Computed values

With HSE06-D3(BJ)//r2SCAN+rVV10, we obtain for the etch step (*CH2)2(*O)SiF + CH3F(g) → (*CH2)(*O)SiF2 + *CH2(CH3) (CH3F breaking the Si-C back bond; CH2 in place of two of the site's O neighbours) on hydroxylated (101) surface of α-cristobalite SiO2 with 4.9 single silanol groups nm⁻² (lateral cell area of 1.63 nm²) (remark: r2SCAN+rVV10 missed its lab check on barriers) a forward activation barrier starting from the adsorbed reactant of 3.73 eV, an energy of the transition state relative to the isolated reactants of 3.31 eV and a reverse reaction barrier of 1.96 eV. With ωB97M-V//r2SCAN+rVV10 with a CCSD(T) cluster correction, we obtain for the etch step (*Si)2SiF2 + H2O(g) → (*Si)SiF2(OH) + *SiH (H2O breaking the Si-Si back bond; once the site has reacted with 1 HF) on Si(100)-(2×1), with one H on each dimer atom (1.18 nm² cell) (remark: r2SCAN+rVV10 missed its lab check on barriers) a forward activation barrier starting from the adsorbed reactant of 1.49 eV, an energy of the transition state relative to the isolated reactants of 1.24 eV, a reverse reaction barrier of 2.12 eV and an effective activation energy E_a,eff (largest uphill climb from any state to a later one) of 1.49 eV. Calculations on the reaction N-H* + SiCl4 → N-SiCl3* + HCl on amorphous Si3N4 with 4.3 NH2 and 4.3 NH per nm² (1.16 nm² cell) with optB88-vdW//r2SCAN+rVV10 (remark: r2SCAN+rVV10 missed its lab check on barriers; includes a surface proton's move; its edge-sharing tetrahedra may be unusually reactive; one patch of a glass that a learned potential made; the slab has a lower form) yield an E_TS − E_IS, with the adsorbed state as initial state (IS) of 0.65 eV.